{"compound": "Cu2Mg2Sn2Sr", "space_group": "R-3m", "method": "r2SCAN meta-GGA", "shear modulus [GPa]": 36.3, "Young's modulus [GPa]": 85.4, "Poisson's ratio": 0.18, "crystal density [g cm⁻³]": 5.29, "bulk modulus (K) [GPa]": 43.2, "A_U": 1.0}